{"compound": "Al1 B1 P2", "space_group": "R3m, #160", "method": "PBEsol on HSE06 bands + SOC", "electron mobility perpendicular to the c axis at 300 K [cm2/V·s]": 393.7, "μn (300 K, normal to strain plane) [cm2/V·s]": 393.7}
{"compound": "wurtzite SiC", "system": "under 10 GPa", "method": "PBEsol on HSE06 bands + SOC", "remark": "doubtful", "electron mobility perpendicular to the c axis at 300 K [cm2/V·s]": 1394, "experiment": "SiC (6H, P63mc): electron mobility = 400 cm²/(V s) (in the basal plane, 300 K, donor density 1e16 cm-3)"}